DFT results

TaNbC (space group P3m1) by PBE (remark: doubtful: it includes the strain energy of another functional's geometry) => formation energy -0.59 eV/atom
ordered Ba0.5Ca0.5SnO3 (space group Fm-3m, no. 225) by r²SCAN => bulk modulus 165 GPa
ordered In0.5Al0.5N (space group I-42d, no. 122), (110) surface plane, slab thickness = 10.1 Å by PBEsol (remark: doubtful: it includes the strain energy of another functional's geometry) => surface energy 1.90 J/m2
CoNiAl2 (space group P4/mmm, no. 123) by PBE => density of states within about 0.2 eV of the Fermi level 0.570 states/eV per atom, mean Fermi velocity 3.784 10⁵ m/s
wurtzite aluminum nitride, (11-20) surface plane, slab thickness = 9.4 Å by PBE0@PBE => theoretical band gap 4.91 eV; vs lab value: bulk AlN (wurtzite, P63mc): band gap = 6.23 eV
ZnSeO4 (space group P2/c), (001) surface, 7.2 Å film by WC (remark: doubtful: the cells may differ in a second way, such as a distortion that only some of them made, so their differences needn't come from the stated change) => ionization energy 8.02 eV
ordered CdS0.5Se0.5 (space group R-3m, no. 166), Cd_i⁰, simulation box of 28 atoms by LDA => density of states within about 0.4 eV of the Fermi level 0.101 states/eV per atom
TiGeO4 (space group P-42_1m, no. 113) by PBEsol => volume 9.9 Å³/atom
MgHgSe2 (space group R3m), Br substituting for Se (next to 1 Hg and 3 Mg), 1 in 14 by LDA (remark: doubtful: it includes the strain energy of another functional's geometry) => substitution energy -0.06 eV
WTiSi2 (space group Imm2, no. 44), (100) surface plane, slab thickness = 7.7 Å by PBEsol => work function 4.00 eV
Hf3VO8 (space group C2/m) by PET-OMat-S (machine-learned potential) => elastic Debye temperature 510.5 K
Y2ClF (space group R3m, no. 160), (11-20) surface plane, slab thickness = 3.7 Å by PET-MAD-S 1.6 (machine-learned potential) => surface energy 0.75 J/m2
V2MoO8 (space group Cm), sheet, 1 layer by r2SCAN+rVV10 => mean electron effective mass 1.01 m_e
Ga4TeSe2S (space group P3m1), Pb substituting for Ga (site 2 of 4), 1 in 16 by r2SCAN+D3(BJ) => substitution energy 1.61 eV
2H-tantalum disulfide (space group P6_3/mmc, no. 194) by r²SCAN => density of states within about 0.2 eV of the Fermi level 0.730 states/eV per atom
ordered Mg0.5Zn0.5Se (space group R-3m, no. 166), V_Zn⁰, 28-atom cell, μi = μi(pure element) by MACE-MPA-0+D3(BJ) (machine-learned potential) => formation energy 1.99 eV